formula & symmetry & system & functional & remark & r2SCAN dissociative adsorption energy of H$_{2}$ (adjacent fragments) [eV] \\
\hline
(130)-oriented Hf$_{3}$ZnN surface & Cmcm & - & r2SCAN meta-GGA & on (130), next to Hf and Zn & -1.86 \\
HfGaGe & Cmcm & (010) surface & r2SCAN meta-GGA & on (010), next to Ge and Hf & 0.60 \\
ScMg2Ni & I4/mmm & (001) surface & r2SCAN meta-GGA & on the ScMg side of (001), next to Mg and Sc & -1.05 \\
B2 YIn & Pm-3m & (110) surface & r2SCAN meta-GGA & on (110), next to In and Y & -1.13 \\
(10$\bar{1}$4)-oriented Nb$_{3}$O surface & R$\bar{3}$c & - & r2SCAN meta-GGA & on (10−14), next to Nb & -1.95 \\
Eu3H & P63/mcm & (11-21) surface & r2SCAN meta-GGA & on (11−21), next to Eu & -1.76 \\
Ca3InO & Pm-3m & (100) surface & r2SCAN meta-GGA & on the Ca2O side of (100), next to Ca and In & -0.75 \\
(010)-oriented Cu$_{2}$ZnSiSe$_{3}$S surface & Cm & - & r2SCAN meta-GGA & on (010), next to Cu, Se and Zn & 0.06 \\
(010)-oriented Cu$_{2}$HgSnSe$_{3}$S surface & Cm & - & r2SCAN meta-GGA & on (010), next to Cu, Hg and Se & 0.25 \\
(100)-oriented Nd$_{3}$Mg$_{4}$Ga$_{4}$ surface & Immm & - & r2SCAN meta-GGA & on (100), next to Nd & -2.01 \\
Sc6Mg3O & R-3m & (10-11) surface & r2SCAN meta-GGA & on (10−11), nearest to Sc & -1.79 \\
(11$\bar{2}$2)-oriented Zr$_{5}$Sn$_{3}$N surface & P6$_{3}$/mcm & - & r2SCAN meta-GGA & on (11−22), next to Zr & -1.64 \\
(100)-oriented La$_{5}$Tl$_{2}$Bi$_{2}$ surface & Cmce & - & r2SCAN meta-GGA & on (100), next to La & -1.84 \\
(01$\bar{1}$2)-oriented ilmenite cadmium titanate surface & R$\bar{3}$ & - & r2SCAN meta-GGA & on (01−12), next to Cd and O & -0.47 \\
(001)-oriented Zr$_{2}$Tc surface & Cmcm & - & r2SCAN meta-GGA & on (001), next to Zr & -2.12 \\
(102)-oriented chalcopyrite magnesium germanium phosphide surface & - & - & r2SCAN meta-GGA & on (102), next to Ge and P & -1.19 \\
Ti3InB & Pm-3m & (100) surface & r2SCAN meta-GGA & on the Ti2B side of (100), next to B and Ti & -1.75 \\
(111)-oriented orthorhombic nickel monosilicide surface & Pnma & - & r2SCAN meta-GGA & on (111), next to Ni and Si & -0.86 \\
(131)-oriented FeSiB surface & Cmcm & - & r2SCAN meta-GGA & on (131), next to B, Fe and Si & -0.50 \\
(100)-oriented Er$_{4}$Sb$_{3}$Se surface & I4/mmm & - & r2SCAN meta-GGA & on (100), next to Er & 0.86 \\
(211)-oriented Ta$_{2}$Co surface & I4/mcm & - & r2SCAN meta-GGA & on (211), nearest to Ta & -1.01 \\
(111)-oriented L12 MnPt$_{3}$ surface & Pm$\bar{3}$m & - & r2SCAN meta-GGA & on (111), next to Pt & -1.07 \\
(110)-oriented barium iridate surface & C2/c & - & r2SCAN meta-GGA & on the second side of (110), next to O & -2.12 \\
(101)-oriented Sc$_{3}$NiGe$_{2}$ surface & Pnma & - & r2SCAN meta-GGA & on (101), next to Sc & -1.36 \\